Calculated properties

## Li4CoSbO6 (10-1) [No. 5]
r²SCAN results
ΔE_ads of undissociated H2O at the r²SCAN level: -0.78 eV

## Ti2W (01-11) [No. 164]
r²SCAN results
ΔE_ads of undissociated H2O at the r²SCAN level: -0.94 eV

## Nb2Cr2C3 (0001) [No. 166]
r²SCAN results
ΔE_ads of undissociated H2O at the r²SCAN level: -0.40 eV

## ZrMoN (001) [No. 129]
r²SCAN results
ΔE_ads of undissociated H2O at the r²SCAN level: -0.65 eV

## Nb3Ni2Si [Fd-3m], (110) surface
r²SCAN results
ΔE_ads of undissociated H2O at the r²SCAN level: -1.07 eV

## Zr3N2 (100) [No. 71]
r²SCAN results
ΔE_ads of undissociated H2O at the r²SCAN level: -0.87 eV

## ordered Hf0.5Ti0.5C (10-14) [No. 166]
r²SCAN results
ΔE_ads of undissociated H2O at the r²SCAN level: -0.76 eV

## Nd5Te7 (001) [No. 12]
r²SCAN results
ΔE_ads of undissociated H2O at the r²SCAN level: -1.10 eV

## Hf4GaC2 (0001) [No. 166]
r²SCAN results
ΔE_ads of undissociated H2O at the r²SCAN level: -0.82 eV

## Na2MnO2 (100) [No. 15]
r²SCAN results
ΔE_ads of undissociated H2O at the r²SCAN level: -0.98 eV

## Pd7B3 [P63mc], (10-10) surface
r²SCAN results
ΔE_ads of undissociated H2O at the r²SCAN level: -0.51 eV

## In4GeSb2Te (110) [No. 121]
r²SCAN results
ΔE_ads of undissociated H2O at the r²SCAN level: -0.71 eV

## HfNbNi6 (0001) [No. 187]
r²SCAN results
ΔE_ads of undissociated H2O at the r²SCAN level: -0.97 eV

## HgTi3N2 (10-10) [No. 194]
r²SCAN results
ΔE_ads of undissociated H2O at the r²SCAN level: -0.91 eV

## BaZnInPb2 (112) [No. 107]
r²SCAN results
ΔE_ads of undissociated H2O at the r²SCAN level: -0.66 eV

## TiWNi6 (0001) [No. 187]
r²SCAN results
ΔE_ads of undissociated H2O at the r²SCAN level: -0.90 eV